First-principles data

| compound | symmetry | theory | magnetic moment [Bohr magnetons per atom] |
|---|---|---|---|
| LiBC | P63/mmc | r2SCAN+rVV10 | 0.00 |
| LiNbO2 (lithium niobite) | P6_3/mmc, No. 194 | hybrid DFT (HSE06) | 0.00 |
| K2Ge2O5 | C2/c | hybrid DFT (HSE06) | 0.00 |
| Li4PtIn | P6/mmm | DFT (r2SCAN) | 0.00 |